At the PET-MAD-S 1.6 (machine-learned potential) level, SrAu2MgGe (Imm2, orthorhombic) shows a ΔEf of -0.6 eV/atom.